First-principles data

Crystal  Space group  System  Theory  Remark  Result
rhombohedral ZnInGaO4  R3m, #160  Mn_Zn defect, orientationally averaged, ordered configuration, 1×10²⁰ cm⁻³ defects in the +3 charge state with 2 unpaired electrons each, without scattering by free carriers  HSE06 (partly with r2SCAN force constants) + T-matrix and Boltzmann transport  the same calculation in r2SCAN missed its lab check on dopants that give free carriers; the defect's scattering is probably a little low; leaves out scattering by the defect's spin or reorientation; the real, disordered material conducts heat much less well  lattice thermal conductivity κL at room temperature for a boundary mean free path of 20 nm 4.40 W/mK; lattice thermal conductivity κL at room temperature for a boundary mean free path of 100 nm 6.76 W/mK; lattice thermal conductivity κL at room temperature for a boundary mean free path of 1000 nm 10.6 W/mK
hydroxylated (-111) surface of monoclinic HfO2 (2.3 terminal OH/nm², 2.3 bridging OH/nm², 2.3 H2O/nm²)  -  S atom (in SH; bonded to H, and to Hf of the surface; accepting 2 H bonds from O) of reacted H2S (split into SH (on Hf) and H (on O)), at a coverage of 0.76/nm²  r2SCAN ΔSCF on r2SCAN+rVV10 geometries  its lab check passed, but had no case like this; other products may be lower  EB(S 2p3/2) (adsorbate-free surface E_vac = 0, calibrated to one experimental line) 166.33 eV
4H-SiC  P63mc  Sc on Si's site next to interstitial C, 4H polytype, charge 0, spin 1/2, on the quasi-cubic site of Si, about Cs symmetry  PBEsol on HSE06 geometries  -  sum of C atomic spin populations 0.68 electrons; sum of Sc atomic spin populations 0.15 electrons; sum of Si atomic spin populations 0.17 electrons
α-Al2O3  R-3c, #167  P_i defect, charge state -1, free-carrier scattering neglected, defect concentration 1 × 10²⁰ cm⁻³  HSE06 (partly with r2SCAN force constants) + T-matrix and Boltzmann transport  the same calculation in r2SCAN missed its lab check on dopants that give free carriers; the defect's scattering is probably a little low  average phonon-defect scattering rate at 2 THz due to force-constant changes only 4.6 ns⁻¹; average phonon-defect scattering rate at 3 THz due to force-constant changes only 33 ns⁻¹; average phonon-defect scattering rate at 4 THz due to force-constant changes only 260 ns⁻¹; average phonon-defect scattering rate at 6 THz due to force-constant changes only 300 ns⁻¹; average phonon-defect scattering rate at 8 THz due to force-constant changes only 250 ns⁻¹; average phonon-defect scattering rate at 12 THz due to force-constant changes only 270 ns⁻¹